Computed values

* amorphous SiO2 with 4.1 OH per nm², reaction O-H* + MoCl5 → O-MoCl4* + HCl at a full inhibitor layer of ethanol (bound by EtOH + OH* → C2H5O* + H2O; 3.4 per nm²), less one molecule per cell,, 1.45 nm² cell, gas at 10 Pa: transition-state theory on r2SCAN+rVV10 (remark: not checked against measurements; from a constrained structure, not a true saddle; one patch of a glass that a learned potential made; the slab has a lower form; with estimated vibrations) log10 of the net rate per site in s⁻¹, ignoring competing reactions (250 °C) 2.6, log10 of the net rate per site in s⁻¹, ignoring competing reactions (400 °C) 1.9, log10 of the net rate per site in s⁻¹, ignoring competing reactions (550 °C) 1.5